At the DD-RSH-CAM with spin-orbit coupling level, ordered Ga1.125Al0.875O3 (P1) shows a computed excess of the least direct gap over the band gap by DD-RSH-CAM of 0.00 eV.